compound, space group, case, functional, remark, result
Ta₅VN₁₀, "Amm2, orthorhombic", -, r²SCAN, -, harmonic mean of the directional hole effective masses 0.514 m_0
CsLiCu₂Br₄, "I222, orthorhombic", -, GGA-PBEsol, -, minimum optical phonon frequency ω_min at the Γ point (imaginary modes negative) 14.77 cm^-1
YMoN₃, "Ama2, orthorhombic", "(100)-oriented surface, 7.4-Å-thick slab", TASK, -, ionization energy 4.29 eV
MnFe₃Ni, "R3m, rhombohedral", -, HSE12s, -, calculated energy band gap 0.00 eV
SrAu11Cu, P-1, "neutral H interstitial, 26-atom cell", r²SCAN, -, maximum displacement of a host atom from its unrelaxed position 0.126 angstrom
ThCuPO, "P4/nmm, tetragonal", "(100)-oriented surface, 7.7-Å-thick slab", HSE06, doubtful: it includes the strain energy of another functional's geometry, surface energy 1.48 J/m^2
LaAsS, "Pnma, orthorhombic", "(010)-oriented surface, 7.9-Å-thick slab", GGA-PBEsol, -, conduction band minimum below the vacuum level 4.23 eV
La₃GaO, "P4/mmm, tetragonal", "neutral Gaᵢ defect, 25-atom host supercell, chemical potentials taken from the elemental phases", r²SCAN, -, formation enthalpy 0.43 eV
Pt₁₂PdIn₃, "P4/mmm, tetragonal", "neutral Pd_In defect (site 2 of 2), 32-atom supercell", GGA-PBEsol, -, density of states within about 0.4 eV of the Fermi energy 0.925 states/eV per atom
YSc₃C₂S₂, "P3m1, trigonal", "neutral Vac_S defect (next to 6 Sc), 32-atom host supercell, chemical potentials taken from the elemental phases", HSE06, doubtful: it includes the strain energy of another functional's geometry, formation enthalpy 4.62 eV
As4S3O, P1, -, rVV10, -, volumetric mass density 3.760 g/cm^3; average nearest-neighbor distance 2.160 angstrom; lattice parameter along the a axis 5.472 angstrom; b-axis length 5.499 angstrom; length of lattice vector c 6.627 angstrom; mean nearest-neighbour (NN) distance of sulfur for a coordination number of 2 2.336 angstrom
TaNbInC, "P6̄m2, hexagonal", "neutral Ta_In defect (next to 6 In and 6 Ta), 32-atom host supercell, chemical potentials taken from the elemental phases", HSE06, doubtful: it includes the strain energy of another functional's geometry, formation enthalpy 0.18 eV